Calculated properties

Crystal & Space group & Functional & Result \\
\hline
In8 Ir1 Yb2 & P4/mmm & r2SCAN & mean Bader basin volume (Yb) 17.1 Å³; mean Bader basin volume (Ir) 24.7 Å³; mean Bader basin volume (In) 24.8 Å³ \\
Pd3 Pt12 W1 & P4/mmm & r2SCAN & mean Bader basin volume (W) 12.2 Å³; mean Bader basin volume (Pd) 13.7 Å³; mean Bader basin volume (Pt) 15.8 Å³ \\
Al1 Ca2 In8 & P4/mmm & r2SCAN & mean Bader basin volume (Ca) 14.7 Å³; mean Bader basin volume (In) 29.6 Å³; mean Bader basin volume (Al) 16.5 Å³ \\
Au1 Ge3 La2 & C2/m & r2SCAN & mean Bader basin volume (La) 23.0 Å³; mean Bader basin volume (Au) 27.5 Å³; mean Bader basin volume (Ge) 23.3 Å³ \\
Ge1 Pt1 U1 & Imm2 & r2SCAN & mean Bader basin volume (U) 20.2 Å³; mean Bader basin volume (Pt) 22.5 Å³; mean Bader basin volume (Ge) 17.4 Å³ \\
Nb3 Se8 Ta1 & Pm & r2SCAN+rVV10 & mean Bader basin volume (Ta) 13.9 Å³; mean Bader basin volume (Nb) 13.9 Å³; mean Bader basin volume (Se) 26.7 Å³ \\
Cs2CdCr4O14·2H2O & P-1 & r2SCAN & mean Bader basin volume (Cs) 35.5 Å³; mean Bader basin volume (Cd) 14.7 Å³; mean Bader basin volume (Cr) 7.4 Å³; mean Bader basin volume (O) 18.2 Å³; mean Bader basin volume (H) 1.8 Å³ \\
Hf2 Mn1 Pt1 & P4/mmm & r2SCAN & mean Bader basin volume (Hf) 13.6 Å³; mean Bader basin volume (Mn) 17.1 Å³; mean Bader basin volume (Pt) 23.1 Å³ \\
Cu1 Lu1 S2 & Pnma & r2SCAN & mean Bader basin volume (Lu) 13.6 Å³; mean Bader basin volume (Cu) 13.2 Å³; mean Bader basin volume (S) 26.0 Å³ \\
Fr5H3I2 & C2/m & r2SCAN+rVV10 & mean Bader basin volume (Fr) 47.4 Å³; mean Bader basin volume (H) 21.5 Å³; mean Bader basin volume (I) 60.9 Å³ \\
K1 O10 Sr2 Ta3 & P4/mmm & r2SCAN & mean Bader basin volume (K) 23.6 Å³; mean Bader basin volume (Sr) 15.7 Å³; mean Bader basin volume (Ta) 9.3 Å³; mean Bader basin volume (O) 15.1 Å³ \\
Al1 Pt5 Sc1 & P4/mmm & r2SCAN & mean Bader basin volume (Sc) 9.2 Å³; mean Bader basin volume (Pt) 19.7 Å³; mean Bader basin volume (Al) 4.3 Å³ \\
Li2SrPbSb2 & P-3m1 & r2SCAN+rVV10 & mean Bader basin volume (Li) 4.0 Å³; mean Bader basin volume (Sr) 21.3 Å³; mean Bader basin volume (Pb) 30.1 Å³; mean Bader basin volume (Sb) 49.4 Å³ \\
Dy1 Ru2 Si2 & I4/mmm & r2SCAN & mean Bader basin volume (Dy) 15.8 Å³; mean Bader basin volume (Ru) 19.4 Å³; mean Bader basin volume (Si) 13.9 Å³ \\
Bi2 Ca6 Ni1 & P-62m & r2SCAN+rVV10 & mean Bader basin volume (Ca) 17.4 Å³; mean Bader basin volume (Ni) 55.6 Å³; mean Bader basin volume (Bi) 56.9 Å³ \\
Cu8 Mg1 & I4/mmm & r2SCAN & mean Bader basin volume (Mg) 5.1 Å³; mean Bader basin volume (Cu) 12.9 Å³ \\
CaScIr & P4/nmm & r2SCAN & mean Bader basin volume (Ca) 15.9 Å³; mean Bader basin volume (Sc) 11.7 Å³; mean Bader basin volume (Ir) 42.3 Å³ \\
Cu2 La8 Ru1 & C2/m & r2SCAN & mean Bader basin volume (La) 29.5 Å³; mean Bader basin volume (Ru) 32.2 Å³; mean Bader basin volume (Cu) 29.4 Å³ \\
Au1 Mg6 Pt5 & Cmmm & r2SCAN & mean Bader basin volume (Mg) 5.2 Å³; mean Bader basin volume (Pt) 26.4 Å³; mean Bader basin volume (Au) 25.8 Å³ \\
Ce2 N6 Np1 U1 & P21/c & r2SCAN & mean Bader basin volume (Ce) 17.9 Å³; mean Bader basin volume (U) 14.8 Å³; mean Bader basin volume (Np) 14.6 Å³; mean Bader basin volume (N) 13.6 Å³ \\
Au3 Mg5 & I4/mcm & r2SCAN & mean Bader basin volume (Mg) 6.6 Å³; mean Bader basin volume (Au) 39.0 Å³ \\
Ag4 Mg5 Sn1 & P4/mmm & r2SCAN & mean Bader basin volume (Mg) 6.6 Å³; mean Bader basin volume (Ag) 30.5 Å³; mean Bader basin volume (Sn) 36.8 Å³ \\
YMg4Au5 & P4/mmm & r2SCAN & mean Bader basin volume (Y) 14.8 Å³; mean Bader basin volume (Mg) 5.8 Å³; mean Bader basin volume (Au) 29.6 Å³ \\
BaPd2Au & R-3m & r2SCAN & mean Bader basin volume (Ba) 23.7 Å³; mean Bader basin volume (Pd) 19.9 Å³; mean Bader basin volume (Au) 21.7 Å³ \\